Simulation summary

3R-WSe2 (R3m) | optB86b-vdW | density: 9.16 g/cm³ | energy above competing phases: -551 meV/atom; vs expt.: WSe2 (hexagonal, P63/mmc): density 9 g/cm³
ZrClF (#166) | HSE06+D3 | calculated least direct gap: 2.42 eV | density: 4.88 g/cm³ | energy above competing phases: 193 meV/atom
KCuH₂ (#122) | derived from a search for surface states (r2SCAN) | share of the crystal's semilocal gap that the face keeps: 80 %
HfO2: monoclinic HfO2 with 1 C, 1 F and 3 H added, and 1 O removed, structure 1c6602 | r2SCAN | energy from the start: -4.90 eV
MgAs2O6 (C2/c) | r2SCAN | density: 3.90 g/cm³ | energy above competing phases: 28 meV/atom | cohesive energy: 4.46 eV/atom
KCuSe (P63/mmc) | DD-r2SCANH with spin-orbit coupling | calculated band gap: 1.6 eV
10^20.2 cm⁻³ Ga-doped germanium grown at a temperature of 600 °C | r2SCAN | log10 of the holes per cm³: 20.20 | supersaturation: -0.393 eV
TlCu₃Se₂ (#12) | r2SCAN+rVV10 | energy of formation: -0.2 eV/atom
CdSO4 (I41/a) | r2SCAN | net moment: 0.0 μB/atom
mercury indium selenide (#121) | r2SCAN | net moment: 0.0 μB/atom
Li3Zn2SbO6 (C2/m) | r2SCAN | energy of formation: -1.9 eV/atom
D022 TaPd₃ (#139) | r2SCAN | density: 13.68 g/cm³ | energy above competing phases: -52 meV/atom | cohesive energy: 5.52 eV/atom | states at Fermi level: 0.33 per eV per atom